First-principles data

ωB97M-V//ωB97X-D3(BJ) gives the reaction SnCl₂(CO)(g) + e⁻ → SnCl₂(g) + CO⁺(g) + 2e⁻ (remark: not checked against measurements) a thermochemical reaction threshold ΔE(0 K) of 14.39 eV. r2SCAN+rVV10 predicts that the band of the antisymmetric deformation of SiH3 bonded to C (the higher in wavenumber of 2 such; one mode per cell) at the reacting site after the step SiH4(g) → SiH3* + H* (at two bonded surface atoms (bare Si and bare C)) on otherwise H-saturated 4H-SiC(11-20) surface (computational cell 1.1 nm² in area) (remark: not checked against measurements; the product may have lower forms) has an IR band intensity per simulation cell (electric field along the surface normal) of 0.7 km/mol. DD-RSH-CAM gives an interstitial oxygen atom in ordered Ga₀.₁₂₅Al₀.₈₇₅N [Cm] (alloy with ordered site occupancies) (remark: a lower state may be missing; this method missed its lab check) a charge-state transition level (+/0) referenced to the VBM of 1.74 eV, a charge-state transition level (+/0) under the CBM of 4.25 eV, a charge-state transition level (0/2-) referenced to the VBM of 3.80 eV and a charge-state transition level (0/2-) under the CBM of 2.18 eV. PW6B95-D3(BJ)//ωB97X-D3(BJ) predicts that gas-phase abstraction from MoF₆ by CH₃ to form MoF₅ and CH₃F (remark: the same calculation in ωB97M-V missed its lab check on activation energies) has a Δ‡H at 298 K (doublet PES, referenced to separated reactants) of -4.7 kJ/mol. HSE06 + Boltzmann transport with a constant relaxation time predicts that B2 YCd [Pm-3m] (r2SCAN structure) (remark: the same calculation in r2SCAN missed its lab check on Hall coefficients for a constant mean free path) has an ordinary RH (295 K, B → 0) of 1.22 ×10⁻¹⁰ m³/C. LAK on r2SCAN geometries gives an O atom (bonded to 3 In at 2.03 to 2.12 Å) in amorphous mixed oxide of indium, gallium and zinc in the atomic proportions 4:1:1 (non-defective cell, melt-quench realization 4) (remark: such values missed their lab check; a learned potential made the glass) a nuclear quadrupole coupling constant C_Q of ¹⁷O of 3.84 MHz. rev-vdW-DF2 gives the surface reaction Ir(CH₂CHCH₂)₂_ads → Ir(CH₂CHCH₂)(CH₂CCH₂)_ads + H_ads on single-crystal Ir(111) (remark: this method puts whole depositions too far uphill) a ΔEr (each adsorbed species calculated separately) of -0.28 eV. rev-vdW-DF2 predicts that WI adsorbed on Si-terminated t-WSi₂(112) has a d(W_ads–Si_surf), shortest of 2.49 Å, a shortest W(adsorbate)–W(surface) bond length of 3.22 Å and a W–I bond distance in the adsorbate of 2.62 Å. scalar-relativistic r2SCAN gives an isolated neutral As–Sn atom pair (lowest-lying state found, taken as positive with the positive pole at Sn) a μ(R = 0.3 Å) of 0.38 D, a μ(R = 0.35 Å) of -1.39 D, a μ(R = 0.4 Å) of -1.02 D, a μ(R = 0.45 Å) of -1.88 D, a μ(R = 0.5 Å) of -1.40 D and a μ(R = 0.6 Å) of 0.93 D. DD-PBE0 on HSE06 geometries predicts that a platinum substitutional in diamond cubic Si (charge +1, spin 1/2, about C3v symmetry, nucleus: Si with 4 Si at 2.36 Å, 9.81 Å from the atom with the most spin, mean of 3 alike) has a Voronoi atomic spin population ρ of 0.008 electrons. r2SCAN+rVV10 predicts that one H2 molecule in a-SiOₓ (x = 1.5, Si₄₄O₆₆ model) (transition-state structure in the ring of 6 Si and 6 O forming one cell's limiting constriction, whose centre lies 2.23 Å from the nearest atom of the undistorted network, shortest contact 2.46 Å from guest H to host O) (remark: the glass is a bond-switching model) has an atoms-in-molecules (AIM) net molecular charge of 0.01 e, a molecular bond length d of 0.738 Å, a max. atomic displ. (host atoms) of 0.25 Å and a glass-network distortion energy ΔE_dist of 0.07 eV. r2SCAN+rVV10 gives monoclinic (P21/c) ZrO2 with Nb on 6.25% of the cation sites and N on 3.12% of the anion sites (stress-free, one quasi-random Zr30Nb2O62N2 cell) (remark: not checked against measurements) a bulk modulus (Voigt–Reuss–Hill average) of 180 GPa and a Hill shear modulus, GH of 93 GPa. r2SCAN ΔSCF gives a defect pair of a titanium monovacancy and an interstitial hydrogen atom in rutile TiO₂ (charge -3, atom: Ti with 6 O at 1.81 to 2.11 Å, 2.8 Å from the defect) (remark: such values missed their lab check, which had only other elements) a ΔBE(Ti 2p) vs. defect-free bulk of -0.42 eV, an initial-state component of the titanium 2p XPS chemical shift, referenced to the defect-free host of -0.53 eV and a final-state relaxation contribution to the Ti 2p BE shift from the perfect-lattice value of 0.11 eV. PBEsol ΔSCF on r2SCAN+rVV10 geometries predicts that a Cl atom (in Cl2Si; bonded to Si) of reacted Si2Cl6 (split into ClSi (on Ru), 3 × Cl (on Ru) and Cl2Si (on Ru)) on uncovered (0001) face of ruthenium (at a coverage of 0.99/nm²) (remark: its lab check passed, but had no case like this; other products may be lower) has a Cl 2p3/2 core-level binding energy relative to EF (calibrated against one experimental peak) of 199.07 eV. r2SCAN with semicore states predicts that an O atom (bonded to 4 In at 2.15 to 2.19 Å) in amorphous mixed oxide of indium, gallium and zinc in the atomic proportions 10:1:1 (non-defective cell, melt-quench realization 2) (remark: such values missed their lab check; a learned potential made the glass) has a nuclear quadrupole coupling constant C_Q of ¹⁷O of -1.63 MHz. rev-vdW-DF2 predicts that solid Ir(nbd)(C5H5) (molecular crystal, C2/c, Z = 8 per primitive cell, hypothetical packing taken from the Co analogue, ordered model of a disordered structure) (remark: this method missed its lab check on differences between like compounds; this functional's sublimation energies depend on the pseudopotentials) has a ΔE_sub (static, no vibrations) of 96.1 kJ/mol, a sublimation enthalpy at 298 K, estimated as the static lattice energy magnitude minus 2RT of 91.2 kJ/mol, a cohesive energy of the crystal relative to unrelaxed molecules of 96.9 kJ/mol and a negative of the monomer deformation energy in the crystal (−E_def) of -0.8 kJ/mol.